With rev-vdW-DF2, we obtain for the band of the bend of SiH bonded to three Si (6 modes per cell) beside the reacting site before the step SiHCl3(g) → SiCl3* + H* (at two bonded surface atoms (bare Si and bare Si)) on otherwise H-covered Si(110) (1.3 nm² cell) (remark: not checked against measurements) an infrared intensity (per cell, field normal to the surface) of 3.7 km/mol.
With r²SCAN+rVV10, we obtain for the band of the Hf-O stretch of O bonded to Hf and Mo (mixed with the antisymmetric Hf-O stretch of O bonded to three Hf and Mo; Mo-O stretch of O bonded to three Hf and Mo; one mode per cell) at the reacting site after the step O-H* + MoO2Cl2 → O-MoO2Cl* + HCl on hydroxyl-terminated monoclinic HfO2(-111) with 2.3 terminal and 2.3 bridged OH per nm² (cell area 1.3 nm²) (remark: not checked against measurements; the product may have lower forms) an infrared intensity (per cell, field normal to the surface) of 15 km/mol.
Calculations on the band of the O-H stretch of weakly hydrogen-bonded OH bonded to Si (the higher in wavenumber of 2 such; 2 modes per cell) at the reacting site before the step O-SiMe3* + BCl3 → O-BCl2* + SiMe3Cl (earlier: SiMe3(NMe2) binds at O-H and loses NMe2 as HNMe2) on low-cristobalite SiO2(101) (single-silanol coverage: 4.9 nm⁻²) (cell area 1.6 nm²) with rev-vdW-DF2 (remark: not checked against measurements) yield an infrared intensity (per cell, field normal to the surface) of 1.0 km/mol.
With r²SCAN+rVV10, we obtain for the band of the symmetric N-C stretch of CH3 bonded to N (the lower in wavenumber of 2 such; one mode per cell) at the reacting site after the step N-H* + Hf(NMe2)4 → N-Hf(NMe2)3* + HNMe2 on Si3N4 (amorphous, surface NH2: 4.3 nm⁻², surface NH: 4.3 nm⁻²) (cell area 1.2 nm²) (remark: not checked against measurements; one small patch, and a learned potential made the glass; the product may have lower forms) an infrared intensity (per cell, field normal to the surface) of 2.7 km/mol.
With rev-vdW-DF2, we obtain for the band of the Si-O stretch of OH bonded to Si (mixed with the bend of OH bonded to Si; motion of the slab's own bonds; the lower in wavenumber of 2 such; 2 modes per cell) at the reacting site before the step O-H* + Hf(NMe2)4 → O-Hf(NMe2)3* + HNMe2 on Si0.5Ge0.5(100), with OH on each dimer's Si and H on its Ge, on alternate sides of the row (1.2 nm² cell) (remark: not checked against measurements; one random arrangement of the alloy) an infrared intensity (per cell, field normal to the surface) of 140 km/mol.